crystal; space group; case; functional; remark; result
MgBiO3; R3; -; r2SCAN; -; "density ρ 7.43 g/cc; energy relative to competing phases 78 meV/atom; cohesive energy 4.26 eV atom⁻¹"
InIrBa3(10-2) slab; P2_1/c; -; the study of adsorption in HSE06+D4 (starting from r2SCAN's structures); -; "E_ads(O) from HSE06+D4 -2.09 eV; E_ads(C) from HSE06+D4 2.28 eV; E_ads(C) − E_ads(O) (HSE06+D4) 4.37 eV"
claudetite (arsenic trioxide); P2_1/c; -; the RPA on parting layers (on PBEsol's orbitals, with r2SCAN+rVV10's spacing and relaxation); -; RPA exfoliation energy 12.5 meV/Å^2
Hf8BC7; Fm-3m; -; r2SCAN; -; average volume per atom 13 Å^3/atom
AlLiGeTe4; I-4; neutral tellurium vacancy, Te-rich conditions; r2SCAN+rVV10; -; formation energy E_f 1.9 eV
Sn4Te3S; P2/c; -; HSE06; -; "computed smallest valence-to-conduction band separation at the same k-point 0.19 eV; computed E_g (with SOC) 0.10 eV"
AgPdHf4; P4/mmm; -; PBEsol; -; total magnetic moment per atom 0.0 Bohr magnetons per atom
Rh3InSnSe2; R-3m; -; r2SCAN+rVV10; -; average volume per atom 19 Å^3/atom
Al4MnGd(010) slab; Cmcm; -; r2SCAN; -; E_vac − E_F 4.0 eV
GeF3; Fm-3m; -; r2SCAN; -; "hole polaron level above the VBM 2.36 eV; energy gain upon hole self-trapping 0.173 eV"
Mn16GeSi15O48; P1; -; PBE0; -; computed E_gap 4.9 eV
Ga3LaBaO7; Cmm2; neutral oxygen vacancy, O-rich conditions; HSE06; -; formation energy E_f 4.0 eV
VHf5Ba24O36; P-1; -; r2SCAN; the magnetic order is undecided; "maximum atomic magnetic moment μ_max 0.77 μ_B; magnetisation μ_0M 0.01 T; energy advantage of parallel spin alignment over the best alternative arrangement 0.0 meV per magnetic atom"
Co6Y12Te(110) slab; Im-3; -; r2SCAN; on (110), next to Co and Y; "CH4 dissociation barrier relative to the adsorbed molecule at the r2SCAN level 0.70 eV; E_a(CH4(g) dissociative adsorption, r2SCAN) 0.516 eV; energy of dissociatively adsorbed CH4 with adjacent fragments, using the r²SCAN functional -1.15 eV; TS energy for CH4 bond scission calculated with the r2SCAN meta-GGA 0.52 eV"
CoSbS; P213; interstitial Cu; a hydrogen-like model (on r2SCAN's band mass); a hydrogen-like estimate; donor energy level below the bottom of the conduction band 0.06 eV
SnGe(110) slab; F-43m; -; r2SCAN; on (110), O next to Sn, H to Ge; "E_a(H2O(g) dissociative adsorption, r2SCAN) 0.16 eV; H2O dissociation barrier relative to the adsorbed molecule at the r2SCAN level 0.87 eV; TS energy for H2O bond scission calculated with the r2SCAN meta-GGA 0.162 eV; energy of dissociatively adsorbed H2O with adjacent fragments, using the r²SCAN functional -0.69 eV"
chalcopyrite-type BeSiP2(100) slab; -; -; r2SCAN; -; surface energy γ 1.4 J/m2
Nb4PdCo2Te12(40-1) slab; C2/m; without spin polarization; r2SCAN+rVV10; -; surface energy γ 0.3 J/m2
NiHf4Si; P4/mcc; -; r2SCAN; -; incompressibility 143 GPa
Mg2NbN3; C2/c; -; HSE06; -; computed E_gap 1.3 eV
Mn4Sc3LuSi4; Pm; -; r2SCAN; -; "density ρ 5.26 g/cc; energy relative to competing phases 2 meV/atom; cohesive energy 4.67 eV atom⁻¹; total density of states (TDOS) at E_F 0.61 per eV per atom"
Ta5VC6; C2/m; -; r2SCAN; -; "density ρ 13.09 g/cc; energy relative to competing phases 19 meV/atom; cohesive energy 8.17 eV atom⁻¹; total density of states (TDOS) at E_F 0.30 per eV per atom"
NbTe5; Cmcm; -; r2SCAN; -; "maximum atomic magnetic moment μ_max 0.65 μ_B; magnetisation μ_0M 0.00 T; absolute spin polarisation at the Fermi level 0.00 %; energy advantage of parallel spin alignment over the best alternative arrangement -44 meV per magnetic atom"
Pd5Bi2; C2/m; -; r2SCAN; -; "G-modulus 29 GPa; Young's modulus 80 GPa"